Simulation summary

[r²SCAN+rVV10] Pca2_1 HfO2(111) ferroelectric capacitor with Rh(111) electrodes under short-circuit boundary conditions, 6 cation planes thick, fcc Rh strained to fit the film, abrupt single-domain model, polarization counted from cubic fluorite, at the interface that the polarization points away from (remark: not checked against measurements): surface density of contacts between the film's O and the electrode's Rh = 8.9 per nm², smallest interatomic separation between film-side O and electrode-side Rh = 1.98 angstrom, average O(film)–Rh(electrode) contact distance = 2.13 angstrom, surface density of contacts between the film's Hf and the electrode's Rh = 33.4 per nm², smallest interatomic separation between film-side Hf and electrode-side Rh = 2.94 angstrom, average Hf(film)–Rh(electrode) contact distance = 3.43 angstrom
[r²SCAN+rVV10] a shorted capacitor of polar (Pca21) ZrO2 (111) between Rh(111) electrodes, 6 cation planes thick, fcc Rh strained to fit the film, abrupt single-domain model, polarization counted from cubic fluorite, at the interface that the polarization points toward (remark: not checked against measurements): surface density of contacts between the film's O and the electrode's Rh = 6.6 per nm², smallest interatomic separation between film-side O and electrode-side Rh = 2.01 angstrom, average O(film)–Rh(electrode) contact distance = 2.06 angstrom, surface density of contacts between the film's Zr and the electrode's Rh = 30.6 per nm², smallest interatomic separation between film-side Zr and electrode-side Rh = 2.87 angstrom, average Zr(film)–Rh(electrode) contact distance = 3.31 angstrom